| Formula | Space group | Theory | Energy of formation [eV/atom] |
|---|---|---|---|
| Zn6RuIrLa8 | No. 65 | PET-OMat-S (machine-learned potential) | -0.3 |
| PtPd2Ag6 | C2/m | DFT-r2SCAN | -0.1 |
| Al2InN3 | No. 31 | PET-MAD-S 1.6+D3(BJ) (machine-learned potential) | -1.1 |
| In5Hf6Sb | No. 65 | PET-OMat-S (machine-learned potential) | -0.2 |